amorphous SiO2 after drying, with 1.4 free OH/nm² and exposed, strained Si centers, C atom (in C5H7O2; bonded to 3 H and C; C-C 1.48 Å) of reacted acetylacetone (enol) (split into C5H7O2 (on Si) and H (on O)), coverage = 0.69/nm2
functional: HSE06 ΔSCF on r2SCAN+rVV10 geometries
remark: not checked against measurements; one small patch, and a learned potential made the glass; the surface is metastable, as it has a lower form; other products may be lower
C 1s binding energy shift relative to C bonded to 3 H and C in gas-phase Hacac (1.49 Å from its heavy neighbor): 0.62 eV